SnCo2Fe (#123) by PBEsol+SOC -> mean density of states in a window of roughly ±0.2 eV centred on E_F 0.922 states/eV per atom, largest atomic spin magnetic moment 2.778 Bohr magnetons, maximum magnitude of the site-projected orbital moment 0.077 Bohr magnetons
CsPo (Pbam) by PBEsol -> calculated min. direct gap 0.869 eV
AuCoS2 (R-3m) by MACE-MPA-0 (machine-learned potential) -> minimum optical phonon frequency ω_min at the Γ point (imaginary modes negative) 77.26 1/cm
KRbH2S2O6 (#1), uniaxial [001] strain of -1.5% by r2SCAN -> calculated E_g 5.3 eV
Hf3PtS4Te4 (R3m) by MACE-MPA-0 (machine-learned potential) -> ΔE_f -1.0 eV per atom
KNa3I4 (Cmmm) by SevenNet-0 (machine-learned potential) -> K_0 12 GPa
ZnPbS2O8 (#147) by RS-DDH -> calculated min. direct gap 7.724 eV
yttrium monoselenide (#225), lattice parameters set to YS values by r2SCAN -> mean NN distance 2.762 Å, mean distance between the selenium site and the 6 closest atoms 2.762 Å
Co3Mo2 (#166) by PET-OMat-S (machine-learned potential) -> mean atomic volume 13 Å^3/atom
osmium tetrachloride (#65) by LDA -> largest atomic spin magnetic moment 0.980 Bohr magnetons
Ta3SnO8 (P2) by PET-OMat-S (machine-learned potential) -> mean atomic volume 13 Å^3/atom
IrMnTiGe (#216) by r2SCAN -> C44 118.7 GPa, Poisson's ratio ν_H in the Hill approximation 0.288, longitudinal wave speed c_L in a polycrystal 5.878 km/s, polycrystalline shear wave velocity 3.206 km/s, Debye temperature Θ_D from the average sound velocity 449.4 K
xenon (#194), P = 6 GPa by SG4 (remark: doubtful) -> electron effective mass 0.47 m_e
HgBaAsF (#129) by PET-MAD-S 1.6 (machine-learned potential) -> C44 19.49 GPa, Poisson's ratio ν_H in the Hill approximation 0.300, longitudinal wave speed c_L in a polycrystal 2.998 km/s, polycrystalline shear wave velocity 1.602 km/s, Debye temperature Θ_D from the average sound velocity 185.7 K
LaSrN (#129) by r²SCANh -> mean atomic volume 31 Å^3/atom
CsNa2AgO2 (I4/mmm) by LDA (remark: doubtful) -> hole eff. mass (directional harmonic avg.) 2.011 m_e
SnThS3 (#11) by r2SCAN -> mean atomic volume 25 Å^3/atom
InCoMn2 (#216) by SevenNet-l3i5 (machine-learned potential) -> mean atomic volume 15 Å^3/atom
sodium chloride (#160), +3% isotropic strain within the (11-20) plane by PBEsol (remark: doubtful) -> hole eff. mass (directional harmonic avg.) 2.515 m_e
CuCa2F8 (#12), +3% (010) biaxial strain, out-of-plane dimension fixed by r2SCAN -> magnetic moment per atom 0.1 μB/atom
CuCo9WTi (#160), uniaxial [1-100] strain of +0.75% by PET-OMat-S (machine-learned potential) -> mean atomic volume 12 Å^3/atom
SnCdNaKS4 (#82) by PBEsol -> ΔE_f -0.8 eV per atom
Pd2Ni2GeTi (#99) by PET-OMat-S (machine-learned potential) -> C11 167.4 GPa, C12 168.6 GPa, C13 118.0 GPa, C33 239.7 GPa, C44 1.78 GPa
InCeOSe2 (#129) by MACE-MPA-0 (machine-learned potential) -> K_0 61 GPa